When BaSrPtGa (R3m, No. 160) is calculated with r2SCAN+rVV10, the formation enthalpy is -0.69 eV per atom.
When AgPb4O4Cl (P4/n, No. 85) is calculated with r2SCAN+rVV10, the formation enthalpy is -1.16 eV per atom.
We ran r2SCAN+rVV10 on a random substitutional alloy of CdxCr1−xSe (x = 0.938) (P63mc, No. 186) and found that its formation enthalpy is -0.70 eV per atom.
We ran r2SCAN+rVV10 on HgGa4As4Se (R3m, No. 160) and found that its formation enthalpy is -0.40 eV per atom.
We ran r2SCAN+rVV10 on a random alloy of Mo0.111W0.889Se2 (P63/mmc) and found that its formation enthalpy is -0.63 eV per atom.
When AlMoO3 (P21/m) is calculated with r2SCAN+U, the formation enthalpy is -2.57 eV per atom.
We ran DFT-r2SCAN on a random substitutional alloy of Gd2Ti1.25Sn0.75O7 (Fd-3m, No. 227) and found that its formation enthalpy is -3.29 eV per atom.
We ran DFT-r2SCAN on CuRu2O6 (P42/mnm) and found that its formation enthalpy is -1.00 eV per atom.
When Y4ZrN5 (I4/m) is calculated with DFT-r2SCAN, the formation enthalpy is -1.97 eV per atom.
When Sr4Ta2O9 (P63/m, No. 176) is calculated with DFT-r2SCAN, the formation enthalpy is -3.27 eV per atom.
When NiTeF2 (P2/c, No. 13) is calculated with r2SCAN+rVV10, the formation enthalpy is -1.54 eV per atom.
When a random alloy of Nb0.75Ta0.25Al3 (I4/mmm) is calculated with DFT-r2SCAN, the formation enthalpy is -0.45 eV per atom.
When a random substitutional alloy of ZnSnxGe1−xAs2 (x = 0.25) (I-42d, No. 122) is calculated with r2SCAN+rVV10, the formation enthalpy is -0.22 eV per atom.
We ran DFT-r2SCAN on Ti5Si3 (P63/mcm) and found that its formation enthalpy is -0.80 eV per atom. Experimentally, it has a formation enthalpy of -579.5 kJ/mol (hexagonal, 298 K).
When ordered Hf0.875Zr0.125O2 (P1, No. 1) is calculated with DFT-r2SCAN, the formation enthalpy is -3.77 eV per atom.
We ran r2SCAN+U on a random substitutional alloy of Sr2Mo0.75Ru0.25O4 (I4/mmm, No. 139) (remark: One of its two starts of the spins gave no result, and may have been far lower, so its energies are only upper limits) and found that its formation enthalpy is -2.69 eV per atom.